* Al3AsSb2 in #119, (100) surface plane, 4.3 Å film: HSE06 hybrid DFT ⟨dNN⟩ 2.514 Å, extent of the slab's atomic coordinates along the surface normal 3.173 Å, closest atom–atom distance 2.385 Å
* PuZnPd in #74: DFT-LDA DOS near EF (about ±0.4 eV) 2.087 states/eV per atom, degree of spin polarisation around EF 65.19 %, highest spin magnetic moment among all atomic sites 5.235 Bohr magnetons
* K2BaCuN6O12 in #69, neutral Va(K), 44-atom cell: r2SCAN meta-GGA average outward relaxation of the first-neighbor shell around the defect 0.203 Å, largest displacement of a host atom 0.286 Å
* Y2CrMnO6 in #14, (010) surface plane, 8.5 Å film: DFT (PBEsol) (remark: not the ground state) ionization potential 4.11 eV
* Sc3CuO in Cmcm, (110) surface, 6.3 Å film: DFT (PBEsol) DOS near EF (about ±0.2 eV) 0.863 states/eV per atom
* Mg3Y3Ir2Au in P-62m, (10-10) surface, 6.4 Å film: r2SCAN meta-GGA DOS near EF (about ±0.2 eV) 0.555 states/eV per atom
* Zr2VSe6 in #148, sheet, 1 layer: HSE06+D3(BJ) (remark: doubtful) theoretical bandgap 0.33 eV
* Pb3Sn2S4Se in #107, Sb(Sn) (next to 2 S and 4 Se), 1 in 10: r2SCAN meta-GGA unit-cell edge length a 4.206 Å, cell length c 30.15 Å, average distance from the dopant site to its 6 nearest neighbors 2.913 Å, atomic volume change ΔΩ/Ω0 -0.248 %
* ordered LaGa0.5Al2.5 in #38, Pb(Ga), 1 in 4: DFT-LDA DOS near EF (about ±0.4 eV) 0.310 states/eV per atom
* SnGe2Si2C in #8: PET-OMAD-S (machine-learned potential) (remark: doubtful: the cell and its end members may not have kept one structure) formation energy referenced to the Cm phases of Ge3Si2C and Sn3Si2C 37.65 meV/atom
* MgGdIn in #189, neutral Va(In) (next to 3 Gd and 6 Mg), 27-atom cell: DFT (PBEsol) average outward relaxation of the first-neighbor shell around the defect -0.087 Å, largest displacement of a host atom 0.126 Å
* Lu3Ru2Ge3 in #63, (110) surface plane, 7.8 Å film: HSE12s (remark: doubtful: it includes the strain energy of another functional's geometry) surface energy per unit area 1.87 J m-2
* PtSnNb2S8 in #6, sheet, 1 layer: rVV10 formation energy from the elements -0.69 eV atom⁻¹
* Y2Ni2Te in P-6m2, neutral Ni vacancy (site 1 of 2), 35-atom cell, from the pure elements: r2SCAN meta-GGA E_form 1.07 eV
* Ga6N2P3As in #156, neutral Va(P) (site 1 of 3), 36-atom cell: PBEsol+D3(BJ) highest spin magnetic moment among all atomic sites 0.191 Bohr magnetons
* cubic SrTiO3 in #221, As(O), 1 in 24: SCAN+rVV10 total spin moment ms of the cell 1 Bohr magnetons, highest spin magnetic moment among all atomic sites 0.354 Bohr magnetons
* Ti2MoCu in #123, (110) surface plane, 8.9 Å film: HSE06 hybrid DFT (remark: doubtful: it includes the strain energy of another functional's geometry) surface energy per unit area 2.20 J m-2
* Pr2Ni2ON3 in #69: HSE06 hybrid DFT magnetic moment per atom 0.38 μB/atom
* B11 TiAu, Zn(Au), 1 in 16: DFT (PBEsol) substitutional energy 0.48 eV
* GaAl6P3As4 in P-1, neutral As vacancy (next to 4 Al and 2 Ga), 28-atom cell, from the pure elements: HSE06 hybrid DFT (remark: doubtful: it includes the strain energy of another functional's geometry) E_form 0.23 eV
* SrMg2F6 in #162, Cd(Mg), 1 in 6: r2SCAN meta-GGA theoretical widest band gap in the vicinity of the Fermi level 6.449 eV, theoretical energy gap between occupied and unoccupied states 6.449 eV
* Ta10Nb in #12, (001) surface plane, 7.1 Å film: HSE12s work function Φ 3.81 eV
* Sc5CoAg4 in P4/mmm, (110) surface, 6.9 Å film: DFT (PBEsol) surface energy per unit area 1.30 J m-2
* K6H4ClF in #12: DFT (PBEsol) (remark: doubtful) directionally averaged hole effective mass (harmonic mean) 2.847 m_0
* Ta2WMo2S10 in #8: HISS theoretical bandgap 0.00 eV
* MgSnFeF6 in C2, (100) surface, 10.5 Å film: HSE12s electron affinity 1.85 eV
* Ba2SrSb2 in #164: HSE06 hybrid DFT theoretical smallest valence-to-conduction band gap at the same k-point 1.086 eV, directionally averaged hole effective mass (harmonic mean) 0.308 m_0
* 1T-NbSe2, Zn(Nb), 1 in 9: r2SCAN meta-GGA DOS near EF (about ±0.4 eV) 0.451 states/eV per atom
* HfCo2BSi in #107: r²SCAN+rVV10 volume 11.4 Å3/atom
* La4Zn3Ga in R-3m, (11-20) surface, 10.4 Å film: HISS theoretical bandgap 0.00 eV
* CaRhN in P4/mmm, (110) surface, 12.6 Å film: r2SCAN meta-GGA surface energy per unit area 0.85 J m-2
* SrScSb in #139, Ti(Sc), 1 in 10: PET-OMat-S (machine-learned potential) substitutional energy 0.74 eV